bare silicon (001) surface with a 2×1 reconstruction, band of the Si-Cl stretch of Cl bonded to Si (one mode per cell) at the reacting site after the step SiH3Cl(g) → SiH2Cl* + H* (at the two atoms of one dimer (bare Si and bare Ge)), 2.4 nm² cell / r2SCAN+rVV10 (remark: not checked against measurements; the product may have lower forms) / infrared intensity (per cell, field normal to the surface) 6.4 km/mol
the gas-phase ligand exchange Rh(CH2CHCH2)3 + Al(N(CH3)2)3 → Rh(CH2CHCH2)2(N(CH3)2) + Al(CH2CHCH2)(N(CH3)2)2 / r2SCAN-D4//ωB97X-D3(BJ) (remark: not checked against measurements) / reaction enthalpy at 298 K 141.7 kJ/mol
Al₂O₃ on InGaZn₄O₇ (both amorphous), Zn atom (bonded to 3 O at 1.97 to 2.11 Å and 1 N at 2.05 Å; bonded to the added N; 0.4 Å into the amorphous InGaZn4O7 from the interface) at an O vacancy with 2 N in place of 2 O beside it (charge +3; spin moment 1 μB; 0.8 Å into the amorphous Al2O3 from the interface) in a stack / PBEsol ΔSCF on HSE06 geometries (remark: atoms' shifts narrowly missed their lab check; one small model of the interface; the mean of any spin-split line; includes a wider rearrangement of the stack; atoms move off their sites) / core-level Zn 2p binding-energy shift (relative to the same atom without the defect) 0.74 eV
Si3N4, recoiling N atom, β-Si3N4 structure, on a threefold axis, bonded to 3 Si, 182-atom cell at 0 K, kicked about 3° off [10-10], 6° from pointing at a bonded neighbour, on a line that passes 0.2 Å from the Si atom 1.7 Å ahead / r2SCAN molecular dynamics / greatest kinetic energy of any other atom (after a recoil of 35.7 eV) 22.5 eV / greatest kinetic energy of any other atom (after a recoil of 42.8 eV) 27.6 eV / greatest kinetic energy of any other atom (after a recoil of 46.9 eV) 30.6 eV / greatest kinetic energy of any other atom (after a recoil of 51.4 eV) 34.0 eV
amorphous phase of GeSe, reaction Ge-Se + H2O → Ge-OH + H-Se of one molecule with one Ge-Se bond, at one 2.47 Å bond picked as typical, with the attacked Ge bonded to 2 Se and 2 Ge, and the leaving Se to 3 Ge at angles of 111° and 116° to the bond / PBE0-D3(BJ) on r2SCAN+rVV10 geometries (remark: not checked against measurements; a learned potential made the glass) / energy of the molecule beside the bond before it reacts (relative to the free gas and the empty glass) -0.16 eV
gaseous GaEtCl2, name: dichloro(ethyl)gallium / binary-encounter-Bethe (BEB) theory on G0W0 levels//ωB97X-D3(BJ) (remark: not checked against measurements) / total electron-impact ionization cross section at 100 eV 14.8 Å² / total electron-impact ionization cross section at 200 eV 11.8 Å² / total electron-impact ionization cross section at 500 eV 7.10 Å² / total electron-impact ionization cross section at 1000 eV 4.39 Å²
substrate-free Hf₀.₅Zr₀.₅O₂ film 6 cation layers thick, cut parallel to the (111) plane of the monoclinic P21/c crystal, Hf and Zr in alternate planes, bare, doped with 1 La for Hf and 1 interstitial H per 49 Å² cell, dopants in the middle layers / r2SCAN+rVV10 (remark: not checked against measurements) / solution energy (taking up hexagonal La2O3 and H2O and giving off monoclinic HfO2) 0.799 eV per La / magnitude of the change on doping in the vacuum-level step 0.06 eV
the reaction SiH3N(CH3)2* → SiH2N(CH3)2* + H* on Si-terminated IrSi(011) (axes b < a < c) precovered with 5.1 F per nm², 1.57 nm² cell / r2SCAN+rVV10//rev-vdW-DF2 (remark: the same calculation in rev-vdW-DF2 missed its lab check on clean surfaces' barriers; only an estimate, as no saddle converged; the clean surface's value is doubtful) / energy of the transition state less that on the clean surface, both relative to the gas 0.53 eV
reaction Ru(dmbd)(CO)3* → Ru(dmbd)(CO)2* + CO* on Al-terminated RuAl(100) precovered with 16.1 H per nm², 1.61 nm² cell, dmbd: 2,3-dimethylbutadiene / optB88-vdW//rev-vdW-DF2 (remark: the same calculation in rev-vdW-DF2 missed its lab check on clean surfaces' barriers; the barrier may be too high, as the path starts above the reactants' lowest state; the saddle has no imaginary mode on a rigid slab) / activation barrier from the adsorbed reactant 0.90 eV / energy of the transition state relative to the gas-phase reactant -1.57 eV / energy of the transition state less that on the clean surface, both relative to the gas -0.88 eV
SiC (F-43m), Cr on Si's site at the C core of the 90° Shockley partial, Burgers vector 1/6⟨112⟩, line along ⟨110⟩, glide plane (111), core structure: glide set, with the double-period reconstruction, one defect per 12.3 Å of line / r²SCAN (remark: this method missed its lab check in Si) / binding energy to the dislocation (positive if they attract, charge 0) 0.69 eV
near-interface N_O plus H in an a-SiO₂/a-InGaZnO₄ stack, 6.5 Å into the amorphous InGaZnO4 from interface 1 / HSE (remark: one site in one model; the glass itself may hold the carrier; the passivant doesn't stay bonded at the defect; includes a wider rearrangement of the stack; an unsure charge correction; this method missed its lab check) / transition level above valence band of amorphous InGaZnO4 (+6/+5) 1.94 eV / transition level above valence band of amorphous InGaZnO4 (+5/0) 2.21 eV
transition state in the aqueous cleavage of the Ge-Ge bond of GeH3-GeH3 (a cluster model of germanium) by HF2⁻ with NH4⁺, 3 further explicit waters, etchant at 1 mol/L, its parts already together, direct path with no adduct; at this point: Ge-F forms, Ge-Ge breaks and H transfer / B3LYP-D4/C-PCM / Ge-Ge distance (bond to the leaving group) 3.520 Å / magnitude of the imaginary frequency 566 cm-1 / Ge-F distance (forming bond) 1.847 Å / angle between the forming bond and the bond to the leaving group 173 degrees
surface-hydroxylated m-HfO₂(1̄11) (2.3 OH_t and 2.3 OH_br per nm²), C atom (bonded to 3 H and N; one of 6 alike) of intact adsorbed Al(NMe2)3, coverage 0.76 per nm² / r2SCAN on r2SCAN+rVV10 geometries / Bader charge of C (ground state) 0.24 e / Bader charge of C (with the core hole, counting its charge) -0.82 e / adsorbate's gain of Bader electrons with the core hole (which overstates the charge transfer) 0.14 / range of the initial-state C 1s shifts over the like atoms (highest less lowest) 0.37 eV
fluorinated α-Al₂O₃(0001) slab with a terminal F density of 5.1 nm⁻² and a bridging F density of 5.1 nm⁻², etch step *AlF2 + *O + HF(g) + HF(g) → *AlF2-F + *O-H + HF(g) (HF splitting its H-F bond over AlF2 and O, with a second HF as the proton's relay), 1.37 nm² cell / HSE06-D3(BJ)//r2SCAN+rVV10 (remark: not checked against measurements) / co-adsorption energy of both molecules before reaction (negative if bound) -1.40 eV / reaction energy (from the separated reactants to the separated products, at the best site found) -0.66 eV
single Ge impurity in porous organosilicate glass (SiCOH) with methyl groups numbering two-thirds of the Si atoms, charge +1, Fermi level at mid-gap, mean over cells' lowest sites / r²SCAN (remark: not checked against measurements; the glass is a bond-switching model) / solution energy (against bulk Ge) 3.31 eV / solution energy (against a free Ge atom) -0.57 eV
cubic Ge (Fd3̄m), Se replacing Ge at a full screw dislocation, Burgers vector 1/2⟨110⟩, line along ⟨110⟩, core structure: glide set, reconstructed with a double period, one defect per 16.1 Å of line / r²SCAN (remark: this method missed its lab check in Si; the clean core has a lower form, which was corrected for) / binding energy to the dislocation (positive if they attract, Fermi level 0.05 eV above the valence band) 1.16 eV / binding energy to the dislocation (positive if they attract, Fermi level 0.15 eV above the valence band) 1.31 eV
hexagonal VSi₂ (P6₂22), N at a vacancy trap on the V sublattice, N next to 4 Si, including the vacancy's formation, N taken from NH3 with release of H2, removed V referred to the pure element / PBEsol on rescaled r2SCAN geometries (remark: not checked against measurements) / solution energy (without zero-point energy) 5.26 eV / solution energy (with zero-point energy from r2SCAN) 4.84 eV
luzonite Ga₃AlAs₄ (P4̄3m, no. 215), Bi substituting for Al, ordered phase of the alloy / G0W0@r2SCAN + r2SCAN relaxation energies (remark: spin-orbit coupling matters here, and is left out; not converged with the cell's size; not checked against measurements) / transition level above valence band (+2/+1) 0.50 eV / transition level above valence band (+1/0) 0.97 eV
In-Ga-Zn oxide (amorphous, 1:1:2 metal atomic ratio), Ga atom (bonded to 4 O; 3.04 Å from the defect) at an O vacancy holding one H (charge -1; as H on metal; the missing O was bonded to 1 Ga and 2 Zn; nearest metals Zn at 1.6 Å, Ga at 1.7 Å, Zn at 2.1 Å, Zn at 3.2 Å and Ga at 3.3 Å) / HSE06 on r2SCAN geometries (remark: such values missed their lab check; a learned potential made the glass; it may ionize in a larger cell; metals trap two of the electrons, and in HSE06 such forms are almost never as stable as charge +1) / quadrupole coupling C_Q of ⁷¹Ga -16.8 MHz
(101) surface of α-cristobalite SiO₂ with 4.9 chlorine atoms per square nanometer, etch step (*O)2SiCl2 + Cl2(g) → (*O)SiCl3 + *OCl (Cl2 breaking the Si-O back bond; once the site has reacted with 1 HCl), 1.63 nm² cell / HSE06-D3(BJ)//r2SCAN+rVV10 with a CCSD(T) cluster correction (remark: r2SCAN+rVV10 missed its lab check on barriers; a lower path may exist) / activation barrier (from the adsorbed state) 3.23 eV / transition-state energy (relative to the separated reactants) 2.96 eV / reverse barrier 1.59 eV / overall barrier (largest rise from any state to a later one) 3.23 eV
SiHI2 adsorbed on Si-terminated NiSi2(111) precovered with 15.6 Ni per nm², 1.15 nm² cell / r2SCAN+rVV10//rev-vdW-DF2 (remark: the same calculation in rev-vdW-DF2 missed its lab check on clean surfaces) / formation energy (against HI(g), SiH4(g) and H2(g)) -4.49 eV / change in adsorption energy from the clean surface (positive if weaker) -1.89 eV
substitutional Ga solute at the (221)[11̄0] Σ9 symmetric tilt grain boundary of fcc Al, one Ga atom per 0.48 nm² of boundary, pulled along its normal at 0 K with the lateral lattice held, 80-site bicrystal 5.6 Å across at its narrowest with boundaries 14 Å apart, strain counted from the clean bicrystal's length, tension positive / GGA-PBEsol (remark: a rearranged structure's, as it has already given way in part) / normal stress (at 21% strain) 8.5 GPa / normal stress (at 24% strain) 7.7 GPa / normal stress (at 27% strain) 8.6 GPa / normal stress (at 30% strain) 9.6 GPa / normal stress (at 30.75% strain) 9.7 GPa
β-Ga₂O₃:Bi (C2/m) with [Bi] = 3.2×10²¹ cm⁻³ (8.33% of the Ga sites), periodic array of neutral dopants, site beside 6 O, at the undoped r2SCAN lattice, no spin-orbit coupling / LAK on r2SCAN geometries (remark: not checked against measurements) / mean energy of the Bi p level in the conduction band (above the valence band edge) 6.79 eV / bottom of the Bi p level in the conduction band (above the valence band edge) 6.06 eV / top of the Bi p level in the conduction band (above the valence band edge) 7.71 eV / filling of the Bi p level in the conduction band 0.0 % / share on Bi of the Bi p level in the conduction band 30 %
In-Ga-Zn oxide (amorphous, 3:1:1 metal atomic ratio), Ga atom (bonded to 4 O at 1.81 to 1.87 Å), defect-free, quenched sample 6 / LAK on r2SCAN geometries (remark: such values missed their lab check; a learned potential made the glass) / quadrupole coupling C_Q of ⁷¹Ga 12.9 MHz
Al(MeCp)I adsorbed on Al-terminated D023-ZrAl3(110) / RPBE//rev-vdW-DF2 (remark: the same calculation in rev-vdW-DF2 missed its lab check; some starts fell apart, so it may be short-lived) / formation energy (against Al(s), CH4(g), HI(g) and H2(g)) 5.48 eV
a-Ga-Zn-O (cation ratio Ga:Zn = 5:1), Ga atom (bonded to 5 O; 3.69 Å from the defect) at an O vacancy holding one H (charge +1; as H on metal; the missing O was bonded to 3 Ga; nearest metals Ga at 1.9 Å, Ga at 2.0 Å, Ga at 2.3 Å, Ga at 3.4 Å and Ga at 3.4 Å) / HSE06 on r2SCAN geometries (remark: such values missed their lab check; a learned potential made the glass) / quadrupole coupling C_Q of ⁷¹Ga 16.4 MHz
*N₂H₄ → *NH₂NH + *H on Ru(0001) predosed with oxygen to 5.9 atoms nm⁻², 1.02 nm² cell / harmonic transition-state theory on optB88-vdW//rev-vdW-DF2 (remark: the same calculation in rev-vdW-DF2 missed its lab check on clean surfaces' barriers) / log10 of the forward rate constant in s⁻¹ (200 °C) 3.5 / log10 of the forward rate constant in s⁻¹ (300 °C) 5.2 / log10 of the forward rate constant in s⁻¹ (400 °C) 6.4 / log10 of the backward rate constant in s⁻¹ (300 °C, per site at unit coverages) 3.1
gaseous GeMe4, name: tetramethylgermane / G0W0@ωB97X-D3(BJ)//ωB97X-D3(BJ) (remark: not checked against measurements) / binding energy of occupied level 6 (counted from the highest, with levels of like energy grouped) 21.9 eV / binding energy of occupied level 7 (counted from the highest, with levels of like energy grouped) 23.0 eV
reaction Cu(hfac)(cod)* → Cu(cyclo[CH2CH2CHCHCH2CHCHCH])(hfac)* + H* on Al-terminated θ-CuAl2(001) precovered with 13.7 H per nm², 1.83 nm² cell, cod: 1,5-cyclooctadiene, hfac: hexafluoroacetylacetonate / harmonic transition-state theory on rev-vdW-DF2 (remark: this method missed its lab check on clean surfaces' barriers; the surface itself rearranges; the layer rearranges into a higher form than its reference, and a lower one may exist; an adsorbed state may be short-lived; it may split as it lands; may include a further rebuilding of the surface; may be too fast, as any rise to the separated fragments isn't counted) / log10 of the forward rate constant in s⁻¹ (200 °C) -5.5 / log10 of the forward rate constant in s⁻¹ (300 °C) -2.3 / log10 of the forward rate constant in s⁻¹ (400 °C) 0.1
zinc-blende Ge₀.₅Si₀.₅, Mg_Si defect, ordered model, neutral, 2 unpaired electrons / HSE06 (partly with r2SCAN force constants) + T-matrix and Boltzmann transport (remark: the same calculation in r2SCAN missed its lab check; leaves out scattering by the defect's spin or reorientation; the change in the bonds probably reaches beyond the atoms calculated; rough, as its electronic state depends on the k-points; the real, disordered material conducts heat much less well) / threshold defect concentration (lowering the lattice thermal conductivity at 300 K by 10%) 1.6e+18 cm⁻³ / threshold defect concentration (lowering the lattice thermal conductivity at 300 K by 50%) 3.2e+19 cm⁻³
gaseous MnCp(CO)2(PH3), name: dicarbonyl(cyclopentadienyl)(phosphine)manganese / G0W0@ωB97X-D3(BJ)//ωB97X-D3(BJ) (remark: not checked against measurements) / binding energy of occupied level 7 (counted from the highest, with levels of like energy grouped) 13.3 eV / binding energy of occupied level 8 (counted from the highest, with levels of like energy grouped) 13.5 eV / binding energy of occupied level 9 (counted from the highest, with levels of like energy grouped) 14.1 eV / binding energy of occupied level 10 (counted from the highest, with levels of like energy grouped) 14.1 eV / binding energy of occupied level 11 (counted from the highest, with levels of like energy grouped) 14.1 eV / binding energy of occupied level 12 (counted from the highest, with levels of like energy grouped) 14.7 eV
cubic NiAl (Pm3̄m), random substitution of nickel by chlorine, 6.1 per 100 lattice sites, or 12% of the Ni sites / GGA-PBEsol (remark: many defects may have changed form on relaxing) / typical distance from Cl to the nearest Cl 2.88 Å / typical distance from Cl to the nearest Ni 2.41 Å / typical distance from Cl to the nearest Al 2.35 Å / typical distance from Ni to the nearest Ni 2.76 Å / typical distance from Ni to the nearest Al 2.41 Å / typical distance from Al to the nearest Al 2.77 Å